Computed values

CsPbBr2Cl (space group P4/mmm)
functional: PET-OMAD-S+D3(BJ) (machine-learned potential)
remark: doubtful: the cell and its end members may not have kept one structure
energy of mixing from CsPbBr3 and CsPbCl3 in the Pm-3m structure: 0.747 meV/atom